Computed values

the reaction Mo(CO)6* → Mo(CO)5* + CO* on Mo(110) precovered with 4.6 O per nm², 1.75 nm² cell | rev-vdW-DF2 | length of the breaking Mo-C bond in the transition state 2.79 Å | magnitude of the imaginary vibrational wavenumber at the saddle point, slab kept rigid 44 1/cm | net QTAIM charge on the adsorbate in the transition state -2.80 e | ZPVE correction to the forward barrier height -0.01 eV